La2GeBr2 (#164) by HSE06+D3 -> computed band gap 0.75 eV
Au2SnSb (#123), +0.8% [110] uniaxial strain by r2SCAN -> DOS near EF (about ±0.2 eV) 0.429 states/eV per atom, avg. Fermi velocity vF 11.79 10⁵ m/s, elastic strain energy 0.782 meV/atom, tension-positive uniaxial stress 1.240 GPa
PbBr4 (#15), under an applied pressure of 8 GPa by GW (G0W0 from HSE06) -> computed direct gap Eg,dir 2.320 eV
BaNiS2O8 (#148) by r2SCAN -> lowest photon energy hν with α ≥ 10 μm⁻¹ 4.415 eV, reflectivity at 589 nm 7.753 %, real part of the complex refractive index at 589 nm 1.772, imaginary refractive index (589 nm) 0.000, real part of the complex refractive index at 193 nm 1.858, imaginary refractive index (193 nm) 0.226
MnCo5P (#123) by MACE-MPA-0 (machine-learned potential) -> elastic modulus C44 113.3 GPa, Poisson's ratio νH in the Hill approximation 0.267, isotropic aggregate VP 6.102 km/s, S-wave velocity of the polycrystalline material 3.442 km/s, Debye temperature from elastic constants 510.2 K
ErAgPb (#189) by PBEsol -> DOS near EF (about ±0.2 eV) 2.778 states/eV per atom, spin polarisation near the Fermi level -85.14 %, largest single-site spin moment (m_max) 2.467 μB
Mn3Fe4Co (P2/m), at 15 GPa by PBEsol -> DOS near EF (about ±0.2 eV) 1.489 states/eV per atom, spin polarisation near the Fermi level 24.62 %, largest single-site spin moment (m_max) 2.030 μB
Pd5AuBi4 (#71) by r2SCAN-L -> DOS near EF (about ±0.2 eV) 0.465 states/eV per atom
ordered Zn0.5Mg0.5Se (#26) by PBEsol (remark: without LO-TO splitting) -> ω_max(Γ) 291 cm^-1
Cu2ZnSiSSe3 (Cm) by PET-OMat-S (machine-learned potential) -> average volume per atom 20.9 A^3/atom
Co3Pt2Fe3 (#166) by PBEsol -> DOS near EF (about ±0.2 eV) 0.994 states/eV per atom, spin polarisation near the Fermi level -68.47 %, largest single-site spin moment (m_max) 2.848 μB
Cu3AgAl3 (#1), P1 configuration, 50% heteroatomic pairs by r2SCAN -> lattice parameter a 4.620 Å, cell parameter along the b axis 4.654 Å, c-axis length 4.695 Å, crystallographic density Dx 6.563 g/cc, mean nearest-neighbour (NN) spacing 2.570 Å
PtCu3 (Pm-3m), -2% biaxial strain in the (110) plane by EAM (force field) -> elastic strain energy 8.264 meV/atom, average in-plane stress (tensile positive) -5.734 GPa
KLaSn2O6 (P4/mmm), +2.4% uniaxial strain along [100] by PBEsol -> effective mass of electrons 0.20 m_0
InGeP (#160) by PET-OMat-S (machine-learned potential) -> formation enthalpy 0.04 eV atom⁻¹
CaRuPtSi2 (#119) by TM -> DOS near EF (about ±0.2 eV) 0.317 states/eV per atom
Au2ClF3 (#5) by HSE06+D3(BJ) -> computed band gap 0.27 eV
Ba2SeH2 (#139), +1.6% [100] uniaxial strain by r2SCAN -> elastic strain energy 1.268 meV/atom, tension-positive uniaxial stress 1.158 GPa
C7BrF4N (#33), under an applied pressure of 4 GPa by HSE06+D3 -> computed direct gap Eg,dir 3.956 eV, hole eff. mass (directional harmonic avg.) 2.088 m_0
ZrAgSn (#189) by PBEsol -> bulk modulus B 112 GPa
Co6PtNi2 (#164) by HISS -> computed band gap 0.00 eV
Cs2RhCl5 (#123) by AM05 (remark: doubtful: it includes the strain energy of another functional's geometry) -> formation enthalpy -1.27 eV atom⁻¹
GdPdGa (#189) by HISS -> magnetization M 2.53 Bohr magnetons per atom
C4N5Se3 (P-1), +2% biaxial strain in the (001) plane, other dimensions held by rVV10 -> elastic strain energy 2.081 meV/atom, average in-plane stress (tensile positive) 0.984 GPa
SbGaSeTe2 (#160) by r2SCAN+D3(BJ) -> lattice parameter a 4.057 Å, c-axis length 29.58 Å, crystallographic density Dx 6.211 g/cc, mean nearest-neighbour (NN) spacing 2.834 Å
HfTiO4 (Cmmm), on the lattice of HfGeO4 by BEEF-vdW -> Debye temperature from elastic constants 568.4 K
MnNi6Zn (#187) by r2SCAN -> lattice parameter a 5.034 Å, c-axis length 4.075 Å, crystallographic density Dx 8.772 g/cc, mean nearest-neighbour (NN) spacing 2.483 Å
CaHfN2 (#141) by PBEsol (remark: doubtful: the gap is so narrow that the bands may be crossed or inverted) -> computed direct gap Eg,dir 0.024 eV
Sc6PSb5 (#12) by PBEsol -> average volume per atom 23.4 A^3/atom
PdPtNi6 (#187), FM by r2SCAN-L -> magnetization M 0.59 Bohr magnetons per atom
Ir3AgCu4 (#8), under biaxial strain of +1% in the (001) plane by PET-OMAD-S (machine-learned potential) -> average volume per atom 13.3 A^3/atom
Mg4RuAg3 (#123) by PBEsol+SOC -> DOS near EF (about ±0.2 eV) 0.556 states/eV per atom